Computed values

## Fe6CoPt2Ni [#99], copper substitutional on iron (next to 4 Fe and 8 Pt), 16.7% Cu substitution
OFR2 results
electronic density of states near the Fermi level (within about 0.4 eV): 0.718 states/eV per atom
spin polarization near the Fermi level: -35.45 %
total spin moment ms of the cell: 16.54 μ_B
maximum atom-resolved spin moment: 2.955 μ_B

## TaAl2 [#62]
DFT (LDA) results
electronic density of states near the Fermi level (within about 0.4 eV): 0.405 states/eV per atom

## Zr4GaC2 [#63], neutral zirconium antisite on the gallium site, 42-atom host supercell
DFT (PBEsol) results
electronic density of states near the Fermi level (within about 0.4 eV): 0.518 states/eV per atom

## Rb2NaHgF6 [Fm-3m], In substituting for Hg, 1 in 4
DFT (LDA) results
remark: doubtful: the average over energy may be far from the value at the Fermi level itself, and can even change the other way
electronic density of states near the Fermi level (within about 0.4 eV): 0.386 states/eV per atom